{"formula": "PdNb2S6", "case": "nanosheet", "xc": "SCAN", "density of states within about 0.2 eV of the Fermi level [states/eV per atom]": 0.125}
{"formula": "NaFeO2", "sg": "R-3m", "case": "spins ferromagnetic", "xc": "WC", "remark": "doubtful", "density of states within about 0.4 eV of the Fermi level [states/eV per atom]": 0.592, "spin polarisation near the Fermi level [%]": -98.29}
{"formula": "Ga2Al3P4As", "sg": "Imm2", "xc": "MS2", "remark": "doubtful", "mean electron mass [m_e]": 0.37}
{"formula": "VNi3N", "sg": "Pm-3m", "xc": "SevenNet-l3i5 (machine-learned potential)", "longitudinal speed of sound in a polycrystal [km/s]": 6.187, "transverse speed of sound in a polycrystal [km/s]": 2.352, "elastic Debye temperature [K]": 364.4}
{"formula": "TiTaRuCu", "sg": "P4mm", "xc": "DFT-LDA", "density of states within about 0.2 eV of the Fermi level [states/eV per atom]": 0.570, "mean Fermi velocity [10⁵ m/s]": 3.024}
{"formula": "CrCoSeTe", "sg": "P3m1", "xc": "MACE-MPA-0 (machine-learned potential)", "remark": "without LO-TO splitting", "top optical phonon [cm-1]": 178}
{"formula": "Si3Ge2Sn", "sg": "P3m1", "xc": "LAK", "volume [Å³/atom]": 24.2}
{"formula": "wurtzite SiGe", "sg": "P6_3mc", "xc": "optB86b-vdW", "energy relative to the Imm2 structure [meV/atom]": 27.48}
{"formula": "MoFe2B4", "sg": "Immm", "xc": "DFT (PBEsol)", "net moment [μB/atom]": 0.20}
{"formula": "GeSiO4", "sg": "Cmmm", "case": "+1% biaxial strain in the (001) plane", "xc": "GW (G₀W₀@PBE)", "calculated smallest direct gap [eV]": 5.203}
{"formula": "BiSbSeTe2", "case": "sheet", "xc": "DFT (PBEsol)", "remark": "doubtful", "ionization energy [eV]": 5.67}
{"formula": "Fe3PtNi4", "sg": "R-3m", "xc": "DFT (PBEsol)", "density of states within about 0.2 eV of the Fermi level [states/eV per atom]": 0.999, "spin polarisation near the Fermi level [%]": -67.18, "largest spin moment on one atom [μB]": 2.624}
{"formula": "Cs6OBr4", "sg": "R-3c", "xc": "HSE06@PBE", "calculated smallest direct gap [eV]": 3.468}
{"formula": "SnPtS4", "case": "nanosheet", "xc": "DFT (PBEsol)", "energy of formation [eV/atom]": -0.45}
{"formula": "PtPdAu2", "sg": "P2/m", "xc": "EAM (force field)", "remark": "without LO-TO splitting", "top optical phonon [cm-1]": 171}
{"formula": "Pb3Zr2S7", "sg": "I4/mmm", "xc": "DFT-LDA", "calculated band gap [eV]": 0.25}